p(2×2)-O/Ir(111) (0.25 ML, fcc hollow), surface Ir atom (bonded to H and 9 Ir, and to Si of the adsorbate; 1.1 Å below the adsorbate-free surface's top heavy atom) beside reacted SiH3(NMe2) (split into C2H7NSi (on Ir and O), H (on Ir) and OH (with O from the slab, with no bond to the surface)), adsorbed at a surface density of 0.98 × 10¹⁴ per cm²; r²SCAN on r²SCAN+rVV10 geometries (remark: other products may be lower); Bader charge of Ir (ground state): -0.60 e; Bader charge of Ir (with the core hole, counting its charge): -0.70 e